First-principles data

α-cristobalite SiO₂(101) at a coverage of 4.9 Cl/nm², one impact of a neutral 25 eV Ar atom, θ = 0°, impact point 0.1 Å from the uppermost Si atom, impact parameter 0.79 Å to an Cl at +1.9 Å and 0.10 Å to an Si at 0 Å relative to the top, Ts = 0 K, at the instant of maximum projectile force; PBEsol on r²SCAN geometries (remark: not checked against measurements; one trajectory, not a mean); potential energy change ΔE_pot from the resting slab and far-off projectile: 10.03 eV
pristine (100) facet of TiN, one impact of a neutral 25 eV Ar atom, incident along the normal, aimed at a point 0.1 Å from the highest Ti atom, on a line that passes 0.10 Å from Ti 0.2 Å below the top and 0.10 Å from N 2.2 Å below the top, slab at 0 K, at the moment of the greatest force on the projectile; RPBE on r²SCAN geometries (remark: not checked against measurements; one trajectory, not a mean); potential energy change ΔE_pot from the resting slab and far-off projectile: 16.33 eV
monolayer WSe₂, one impact of a neutral 25 eV Xe atom, incident along the normal, aimed at a point 0.1 Å from the highest W atom, on a line that passes 1.84 Å from Se at the top and 1.87 Å from Se at the top, slab at 0 K, at the moment of the greatest force on the projectile; PBEsol on r²SCAN geometries (remark: not checked against measurements; one trajectory, not a mean); potential energy change ΔE_pot from the resting slab and far-off projectile: 13.30 eV
bare Si(100)-p(2×2) surface with asymmetric dimers, one impact of a neutral 25 eV Kr atom, incident perpendicular to a 0 K slab, targeted 0.1 Å from the uppermost Si atom, undeflected path passing 0.10 Å from a top Si atom and 1.82 Å from one 1.4 Å below the top, at the instant of peak force on the projectile; RPBE on r²SCAN geometries (remark: not checked against measurements; one trajectory, not a mean); potential energy change ΔE_pot from the resting slab and far-off projectile: 6.43 eV
self-supported h-BN sheet one atomic layer thick, one impact of a neutral 25 eV H atom, incident along the normal, aimed at a point 0.1 Å from the highest B atom, on a line that passes 0.10 Å from B at the top and 1.38 Å from N at the top, slab at 0 K, at the moment of the greatest force on the projectile; DFT (r2SCAN) (remark: not checked against measurements; one trajectory, not a mean); potential energy change ΔE_pot from the resting slab and far-off projectile: 22.78 eV
bare amorphous Al₂O₃, one impact of a neutral 25 eV Ar atom, impact along the surface normal, aimed at 0.1 Å from the centre of the broadest gap between the top-lying atoms, b = 0.60 Å relative to O 1.6 Å below the top and b = 1.78 Å relative to Al 1.7 Å below the top, slab at 0 K, at the peak of the force on the projectile; PBEsol on r²SCAN geometries (remark: not checked against measurements; one trajectory, not a mean; a learned potential made the glass); potential energy change ΔE_pot from the resting slab and far-off projectile: 7.97 eV
rearranged amorphous Si₃N₄ with NH₂ and NH groups, one impact of a neutral 5 eV Cl atom, incident along the normal, aimed at a point 0.1 Å from the highest Si atom, on a line that passes 0.60 Å from H 0.7 Å above the top and 0.66 Å from N at the top, slab at 0 K, at the moment of the greatest force on the projectile; RPBE on r²SCAN geometries (remark: not checked against measurements; one trajectory, not a mean; a learned potential made the glass); potential energy change ΔE_pot from the resting slab and far-off projectile: 3.56 eV
clean Si₀.₅Ge₀.₅(100) p(2x2) slab with tilted dimers, one impact of a neutral 15 eV Ar atom, normal incidence, impact line 0.80 Å from a top Ge atom and 1.81 Å from another Ge atom 1.5 Å below the top, slab at 0 K, at peak force on the projectile; r²SCAN+rVV10 on r²SCAN geometries (remark: not checked against measurements; one trajectory, not a mean); potential energy change ΔE_pot from the resting slab and far-off projectile: 7.18 eV